First-principles data

## rock-salt LaS (Fm-3m), +2% biaxial strain in the (001) plane
PBE+D3(BJ) results
calculated energy band gap: 0.00 eV
experiment: unstrained LaS (Fm-3m): band gap = 0 eV (a metal, no gap)

## hexagonal MoHfN₂ (P6̄m2, #187), lattice fixed to that of HfNbN₂
PBEsol results
frequency of the lowest Γ-point optical mode (negative values denote imaginary frequencies): 67.87 cm-1

## YLiGe (P63mc)
PBEsol results
frequency of the lowest Γ-point optical mode (negative values denote imaginary frequencies): 33.84 cm-1

## Cu3Au-type Pt₃Sc, uniaxial [001] strain of +4.5%
r2SCAN results
remark: without LO-TO splitting
maximum zone-center phonon frequency (no LO-TO splitting): 223 cm-1

## O3-RhNaO₂
r2SCAN results
ΔE_f: -1.39 eV per atom

## HgMgS2 (P3m1)
PBEsol results
crystal density: 5.003 g/cm^3
⟨d_NN⟩: 2.479 Å
a-axis lattice constant: 4.098 Å
c-axis lattice parameter: 6.596 Å
average distance from the Mg site to its 4 nearest neighbors: 2.462 Å

## rhombohedral HgBaO₂ (R3̄m, #166), biaxially strained by -1.5% in the (0001) plane
GW (G0W0@PBE) results
calculated energy band gap: 4.13 eV

## tetragonal Al₂GaP₂N (I4̄m2, #119)
WC results
conduction-band effective mass: 0.12 m_0

## hexagonal NbHfN₂ (P6̄m2, #187), lattice fixed to that of HfWN₂
r2SCAN results
ρ_0λ within the basal plane: 10.44 10⁻¹⁶ Ω m²
c-axis resistivity scaling figure of merit (ρ_0λ): 26.80 10⁻¹⁶ Ω m²

## zinc blende ZnS, biaxially strained by -3% in the (001) plane
PET-OMat-S (machine-learned potential) results
average κ_L at 300 K: 38.33 W m-1 K-1
lattice thermal conductivity perpendicular to the c axis at 300 K: 36.72 W m-1 K-1
κ_ph ∥ c at 300 K: 41.55 W m-1 K-1
directionally averaged lattice thermal conductivity at 300 K without isotope scattering: 44.17 W m-1 K-1
experiment: unstrained ZnS (cubic, F-43m): thermal conductivity = 0.27 W/(cm K) (300 K); unstrained ZnS (zincblende, F-43m): thermal conductivity = 0.264 W/(cm K) (273 K), thermal conductivity = 0.26 W/(cm K), or 26 W/(m K) (300 K)

## tetragonal ordered Ga₀.₅Al₀.₅P (P4̄m2, #115)
LDA results
average volume per atom: 19.9 Å³ per atom

## B3N2As (I-4m2)
PBEsol results
ΔE_f: -0.31 eV per atom